Task: estimate the HSE06 result for Al on Si's site in α-quartz SiO2 in P3221 (charge +1, spin 1, about C2 symmetry, nucleus: O with 2 Si at 1.59 to 1.63 Å, 2.54 Å from the atom with the most spin, mean of 2 alike) (remark: HSE06, which gave the structure, may spread the hole too far).
Answer: integrated p spin density inside the atomic PAW sphere 0.068 electrons

Task: estimate the HSE06 result for P_{Hf} in monoclinic HfO2 in P2_1/c, no. 14 (charge 0, spin 1/2, about C1 symmetry, nucleus: O with 1 P at 1.59 Å and 2 Hf at 2.19 to 2.22 Å, 1.59 Å from the atom with the most spin) (remark: this charge is never the stable one).
Answer: integrated p spin density inside the atomic PAW sphere 0.063 electrons